First-principles data

formula	symmetry	case	method	remark	result
Zr2Ni3	Cmce	-	SevenNet-0 (machine-learned potential)	without LO-TO splitting	top optical phonon 320 cm-1
silver metasilicate (Ag2SiO3)	P212121	[010] axis strained uniaxially by -0.8%	PBEsol	-	hole mass (harmonic mean over directions) 1.639 m_e; energy relative to the unstrained cell 0.127 meV/atom; uniaxial stress, positive in tension -0.278 GPa
Zn5S2SeTe2	C2/m	-	r2SCAN	-	density 5.998 g/cm³; mean distance to the nearest neighbour 2.518 Å; lattice constant a 12.90 Å; lattice constant b 3.822 Å; lattice constant c 9.491 Å; β of the conventional cell 121.0 °
Y6In3O2	I4/mmm	-	PBEsol	-	volume 23.8 Å³/atom